At the DFT-PBEsol level, the (11-20) surface plane of CoAuAgSn2 intermetallic (P3m1, No. 156) (4.3 Å film) (remark: doubtful: the cells may differ in a second way, such as a distortion that only some of them made, so their differences needn't come from the stated change) shows a surface energy of 0.73 J/m2.
According to SevenNet-0 (machine-learned potential), Re3Cl8F (C2/m, No. 12) (middle pair) (remark: doubtful: it includes the strain energy of another functional's geometry) has an interaction energy of the pair (negative for attraction) of 0.193 eV.
According to DFT-HSE06, perovskite gadolinium scandate has a formation energy of -3.66 eV/atom.
According to MACE-MPA-0 (machine-learned potential), Cd substituting for Ga (next to 2 As and 2 P) in Ga3Al4PAs6 (Cm) (1 in 6) has a substitution energy of 0.78 eV.